{"formula": "beta-Ga₂O₃", "case": "Si_Ga-Ca_Ga pair, charge +1, spin 1/2, on the Ga site with 4 O at a mean 1.84 Å and the Ga site with 6 O at a mean 2.00 Å, about C1 symmetry, nucleus: O with 2 Ga at 1.91 to 2.06 Å and 1 Ca at 2.32 Å, with the most spin", "xc": "HSE06", "oxygen-17 hyperfine interaction tensor eigenvalue closest to zero [MHz]": 72.7, "¹⁷O principal hyperfine coupling constant (middle by magnitude) [MHz]": 75.8, "principal component of A(¹⁷O) with the largest absolute value [MHz]": -306, "A_iso^core(¹⁷O) [MHz]": 107}
{"formula": "yttrium interstitial in amorphous Hf₄₁Si₁₁N₄₈", "case": "relaxed from the largest voids, mean over sites", "xc": "r2SCAN", "remark": "this method missed its lab check; a learned potential made the glass; some hops end in hardly any well; single hops understate the barrier to diffusion", "migration barrier of the lowest-energy single hop, relative to its starting site [eV]": 1.46, "E_sol at the saddle point of the easiest hop, referenced to bulk Y [eV]": 1.32}
{"formula": "SiO₂ on polar 4H-SiC surfaces", "case": "Si atom (bonded to 3 C at 1.83 to 1.88 Å and 1 N at 1.90 Å; bonded to the added N; 1.0 Å into the 4H-SiC from the interface at the Si face (0001) of 4H-SiC) at a C dangling bond (backed by three Si, a C adatom over a second-layer C) with N in place of the C (charge +2; 0.1 Å into the 4H-SiC from the interface at the Si face (0001) of 4H-SiC) in a stack", "xc": "PBEsol ΔSCF on HSE06 geometries", "remark": "atoms' shifts narrowly missed their lab check; one small model of the interface; a final state kept from drawing electrons into an empty level; the frozen core made Si's shifts 12% too large in test molecules", "Si 2p CLS vs. the same atom with the defect absent [eV]": 2.00, "initial-state component of the Si 2p CLS vs. the same atom in the defect-free cell [eV]": 2.09, "final-state term of ΔEB(Si 2p) relative to the same atom in the defect-free model [eV]": -0.09}
{"formula": "H₂* → 2 H* on aluminum/rhodium-terminated RhAl(110) precovered with 8.9 CH₃* per square nanometre", "case": "1.01 nm² cell", "xc": "harmonic transition-state theory on r²SCAN+rVV10//rev-vdW-DF2", "remark": "the same calculation in rev-vdW-DF2 missed its lab check on clean surfaces' barriers; getting through the layer probably has a higher barrier", "200 °C forward rate constant, log10(k/s⁻¹)": 8.0, "300 °C forward rate constant, log10(k/s⁻¹)": 8.3, "400 °C forward rate constant, log10(k/s⁻¹)": 8.5, "log10 of the reverse rate constant in s⁻¹ at 300 °C, per site at unit coverages": 7.9, "log10 γ (reaction probability per gas-phase collision with the surface, no blocking by the layer, 300 °C)": -3.5}